cation-ordered rock-salt lithium orthoniobate / PBE0 / total magnetic moment per atom: 0.00 μ_B/atom